Calculated properties

With PBE0-D3(BJ)/SMD//B3LYP-D4, we obtain for Si-N bond breaking by H2O at the Si(NH$_2$)$_2$-NH site of the silicon nitride ring model Si(NH$_2$)$_2$NH(SiH$_2$NH)$_3$ in water (associative mechanism, in pure water, 3 extra water molecules treated explicitly) (remark: this method missed its lab check; ωB97M-V's Si-N barriers are far below those from measured etch rates) a Gibbs energy of activation at 25 °C taken as the largest increase from the reactants or any preceding minimum of 76.9 kJ/mol and a per-bond log10 TST rate (rate in s⁻¹) in water alone at T = 25 °C of -0.7.
Calculations on the reaction H2* + F* → HF* + H* on Si-terminated ZrSi2(021) (axes c < a < b) with rev-vdW-DF2 (remark: not checked against measurements) yield a ΔE of reaction with adsorbates at infinite separation of 0.62 eV.
Calculations on Co_i in amorphous MgAl$_2$O$_4$ (net charge +1, mean of the cells) with r2SCAN meta-GGA (remark: a learned potential made the glass) yield a q$_{Bader}$(Co) at the migration saddle of 0.64 e, a net spin moment at the transition state of migration of 2 μ_B, a Co nearest-neighbor distance at the top of the migration barrier of 1.89 angstrom and a strain energy of the amorphous host at the migration saddle point of 2.13 eV.
Calculations on the aqueous Si-H bond oxidation of an edge Si(OH)-H on a Si₁₀ cluster model of H-terminated Si(100), by H$_2$O$_2$ (with NH$_3$) (1 mol dm⁻³ preassociated etchant, 3 further water molecules treated explicitly, oxidation in more than one elementary step) with ωB97M-V/SMD//B3LYP-D4 (remark: this method missed its lab check; the change with temperature is unreliable; probably too high, as this functional overestimates saddles with a long O-O bond) yield a Gibbs energy of activation at 80 °C taken as the largest increase from the reactants or any preceding minimum of 93.8 kJ/mol and a log10 of the reaction rate per bond in 1/s from the Eyring equation at 80 °C with the preassociated etchant complex at 1 M of -1.0.
Calculations on an O atom (in Cl2OS; bonded to S, and to Si of the surface) of reacted SOCl2 (turned into CH3Cl2OS (with CH3 from the slab, on Si)) on trimethylsilylated α-cristobalite SiO$_2$(101) (2.4 OSiMe3/nm², 2.4 OH/nm²) (adsorption density 0.61 nm⁻²) with r2SCAN on r2SCAN+rVV10 geometries (remark: one of several forms of this termination; other products may be lower) yield a Bader charge on O in the ground state of -1.38 e, a Bader charge of O with the core hole (hole charge included) of -0.82 e and a Bader electrons gained by the adsorbate upon core-hole creation (overestimates the charge transfer) of 0.27.
With PBEsol on r2SCAN geometries, we obtain for vacancy-mediated migration of cobalt in nickel disilicide (NiSi$_2$) (Fm$\bar{3}$m) (occupying the Ni lattice site, associated with a missing Ni atom) (remark: not checked against measurements) a solute–vacancy binding energy (positive = attractive) of 0.00 eV.
Calculations on an O atom (bonded to 2 In and 1 Ga at 1.83 to 2.18 Å) in amorphous multicomponent oxide with In, Ga and Zn cations in a mole ratio of 2:3:1 (pristine, quenched model 5) with r2SCAN with semicore states (remark: such values missed their lab check; a learned potential made the glass) yield a nuclear quadrupole coupling constant C_Q of ¹⁷O of 4.13 MHz.
With r2SCAN meta-GGA, we obtain for an O atom (bonded to 3 In; 2.92 Å from the defect) at interstitial H (charge -1; as H on metal; nearest metals Ga at 1.6 Å, In at 2.3 Å, In at 2.9 Å, In at 3.5 Å and In at 3.6 Å) in amorphous indium gallium oxide with an atomic In:Ga ratio of 2:1 (remark: not checked against measurements; a learned potential made the glass; usually not the lowest form at this charge; includes a lasting rearrangement of the glass; without the cell's charged background, about 0.2 eV higher per unit of positive charge; with the core hole its sign may differ) an O 1s binding energy shift in the initial-state approximation, relative to the O mean in the pristine film of 0.08 eV and an initial-state O 1s core-level shift (CLS) from the same atom's binding energy in the pristine structure of -0.05 eV.